First-principles data

TiIrRhPt [Pmmm] by WC+SOC -> mean density of states in a window of roughly ±0.2 eV centred on EF 0.521 states/eV per atom, average vF 4.980 10⁵ m/s
AuGa [I4₁/amd] by WC -> mean density of states in a window of roughly ±0.2 eV centred on EF 0.423 states/eV per atom, average vF 7.740 10⁵ m/s
Sc₃Ru₂Zn [P4/mmm] by r2SCAN meta-GGA -> mean density of states in a window of roughly ±0.2 eV centred on EF 0.603 states/eV per atom, Drude ħω_p (rms average over x, y and z) 5.754 eV, basal-plane Drude plasma energy ħω_p 5.676 eV, c-axis unscreened plasma energy 5.907 eV, ρ0λ averaged over transport directions 9.198 10⁻¹⁶ Ω m², in-plane ρ0 × λ (⊥ c) 8.996 10⁻¹⁶ Ω m²
Pd₅CdP [P4/mmm], on the lattice of Pd5GaP by r2SCAN+rVV10+SOC -> mean density of states in a window of roughly ±0.2 eV centred on EF 0.315 states/eV per atom